Simulation summary

crystal	space group	method	remark	result
CsPtO₆I	P312, no. 149	r²SCAN+D3(BJ)-ATM	-	formation energy -0.84 eV per atom
ordered Si₀.₅Ge₀.₁₂₅Sn₀.₃₇₅	Cmm2, no. 35	SevenNet-0 (machine-learned potential)	without LO-TO splitting	highest zone-center phonon 435 cm⁻¹
Fr₂LuAgBr₆	Fm3̄m, no. 225	B1WC	-	calculated smallest direct gap 4.425 eV
VTa₂Nb₂	C2/m, no. 12	GGA-PBEsol	-	volume 16.7 Å³ per atom